Calculated properties

With optPBE-vdW, we obtain for Fr2Cs3HBr4 [Cm, #8] (remark: doubtful: the cell and its end members may not have kept one structure) an energy of mixing from Fr5HBr4 and Cs5HBr4 in the I4/m structure of 0.743 meV/atom.
Calculations on FrCs4HBr4 [I4/m, #87] with DFT (r2SCAN) (remark: doubtful: the cell and its end members may not have kept one structure) yield an energy of mixing from Fr5HBr4 and Cs5HBr4 in the I4/m structure of 0.582 meV/atom.